Computed values

## Zr3C2N (Immm)
GGA-PBE results
DOS within ~0.4 eV of EF: 0.212 states/eV per atom
intraband plasma frequency ωp (isotropic average): 5.275 eV
(ρλ)_avg over directions: 14.18 10⁻¹⁶ Ω m²
ΔH_mix relative to ZrN (Fm-3m) and ZrC (Fm-3m): -48.39 meV atom⁻¹

## AlTi2C MAX phase (P63/mmc, hexagonal)
LDA results
DOS within ~0.4 eV of EF: 0.414 states/eV per atom

## ZnPd2Ti (P4/mmm, tetragonal), Mn_Ti, 12.5% Mn
AM05 results
DOS within ~0.4 eV of EF: 0.782 states/eV per atom
spin polarization ratio near the Fermi energy: -3.83 %
net spin magnetization integrated over the cell: 4.066 μB
maximum local spin moment: 3.784 μB

## PtRhO4 (Cmmm, orthorhombic)
RPBE results
DOS within ~0.4 eV of EF: 0.540 states/eV per atom

## L12 PtFe3
optB86b-vdW results
DOS within ~0.4 eV of EF: 1.223 states/eV per atom
spin polarization ratio near the Fermi energy: -28.29 %
maximum local spin moment: 2.547 μB
experiment: ordered moment = 2.7 μB (ordered fcc, for Fe)

## SnTiS4 (C2/m, monoclinic)
r2SCAN+rVV10 results
DOS within ~0.4 eV of EF: 0.138 states/eV per atom

## Ni3PdGe2Si2 (Pm, monoclinic), neutral V_Pd, 32-atom cell
rev-vdW-DF2 results
DOS within ~0.4 eV of EF: 0.313 states/eV per atom

## ordered Ge0.5Si2Sn0.5C2 (R3m, rhombohedral), B_C (site 3 of 4), 8.33% B
r²SCAN results
DOS within ~0.4 eV of EF: 0.066 states/eV per atom

## Sn2Si5 (R3m, rhombohedral), Sb_Sn (site 1 of 4), 1 in 12
r²SCAN results
DOS within ~0.4 eV of EF: 0.161 states/eV per atom

## L1₁-ordered CuPt
GGA-PBE results
DOS within ~0.4 eV of EF: 0.534 states/eV per atom

## Au3In2CuNi6 (Pmm2, orthorhombic)
LDA results
DOS within ~0.4 eV of EF: 0.792 states/eV per atom

## ordered Sn0.25Si0.25Ge0.5 (P-4m2, tetragonal)
LDA results
DOS within ~0.4 eV of EF: 0.062 states/eV per atom
polycrystalline shear modulus in the Voigt-Reuss-Hill approximation: 46.88 GPa
Young's modulus (Voigt–Reuss–Hill average): 114.6 GPa
ΔH_mix relative to SiGe (F-43m) and SnGe (F-43m): 39.51 meV atom⁻¹
Poisson's ratio νH in the Hill approximation: 0.222
isotropic aggregate VP: 5.062 km/s

## IrAl3 (P63/mmc, hexagonal)
r²SCAN results
DOS within ~0.4 eV of EF: 0.272 states/eV per atom

## In2CO (R3m, rhombohedral), neutral O_i, 28-atom cell
vdW-DF-cx results
DOS within ~0.4 eV of EF: 0.185 states/eV per atom

## TlAgLu2 (Fm-3m, cubic), Au_Ag, 25% Au
r2SCAN+D4 results
DOS within ~0.4 eV of EF: 0.597 states/eV per atom

## D03 NiFe3
rSCAN results
DOS within ~0.4 eV of EF: 0.661 states/eV per atom
spin polarization ratio near the Fermi energy: -57.61 %
maximum local spin moment: 2.946 μB

## BiGaFe6 (P-6m2, hexagonal), Ni_Fe (site 1 of 2), 1 in 18
GGA-PBEsol results
DOS within ~0.4 eV of EF: 0.817 states/eV per atom
spin polarization ratio near the Fermi energy: -22.84 %
net spin magnetization integrated over the cell: 38.15 μB
maximum local spin moment: 2.282 μB

## Al5Ni2 (P63/mmc, hexagonal)
LDA results
DOS within ~0.4 eV of EF: 0.348 states/eV per atom

## fcc Ca (Fm-3m, cubic)
GGA-PBE results
DOS within ~0.4 eV of EF: 1.174 states/eV per atom

## Ru2LaP2 (I4/mmm, tetragonal), Ag_Ru, 25% Ag
AM05 results
DOS within ~0.4 eV of EF: 0.673 states/eV per atom

## FeB-type NiY, La_Y, 1 in 16
GGA-PBEsol results
DOS within ~0.4 eV of EF: 0.742 states/eV per atom

## NbHf3N4 (Pm-3m, cubic), neutral Hf_Nb, 32-atom cell
WC results
remark: doubtful
DOS within ~0.4 eV of EF: 0.350 states/eV per atom

## MoWTaSi6 (Fmm2, orthorhombic), neutral V_Si (next to 3 Mo, 5 Si, 1 Ta and 1 W), 27-atom cell
WC results
remark: doubtful: the average over energy may be far from the value at the Fermi level itself, and can even change the other way
DOS within ~0.4 eV of EF: 0.350 states/eV per atom

## TaSi3C2Ge2 (Pm, monoclinic), B_C (4-fold site), 12.5% B
r2SCAN+SOC results
DOS within ~0.4 eV of EF: 0.250 states/eV per atom

## ordered Ta0.5Nb0.5WO4 (Cmm2, orthorhombic)
GGA-PBEsol results
DOS within ~0.4 eV of EF: 0.377 states/eV per atom
polycrystalline shear modulus in the Voigt-Reuss-Hill approximation: 120.5 GPa
Young's modulus (Voigt–Reuss–Hill average): 315.4 GPa
Poisson's ratio νH in the Hill approximation: 0.309
isotropic aggregate VP: 6.832 km/s
polycrystalline shear wave velocity: 3.592 km/s

## Al5Rh2Ru3 (C2/m, monoclinic), Sn_Al (next to 4 Rh and 4 Ru), 20% Sn
LDA results
DOS within ~0.4 eV of EF: 0.289 states/eV per atom

## SnSi4Ge2C3 (Imm2)
revPBE results
DOS within ~0.4 eV of EF: 0.072 states/eV per atom

## Pt3CaO4 (Pm-3n, cubic)
GGA-PBE results
DOS within ~0.4 eV of EF: 0.208 states/eV per atom

## HgPtMgSi (P63mc, hexagonal), Ag_Hg, 1 in 8
LDA results
DOS within ~0.4 eV of EF: 0.311 states/eV per atom

## α-WSi2, Re_W, 1 in 9
GGA-PBEsol results
DOS within ~0.4 eV of EF: 0.150 states/eV per atom

## In2TlNaC2 (P-6m2, hexagonal), Zn_Tl, 1 in 4
GGA-PBEsol results
DOS within ~0.4 eV of EF: 0.278 states/eV per atom

## Mo2WTaS8 (Pmm2, orthorhombic), neutral Ta_i, 24-atom cell
PBE+D3(BJ) results
DOS within ~0.4 eV of EF: 0.262 states/eV per atom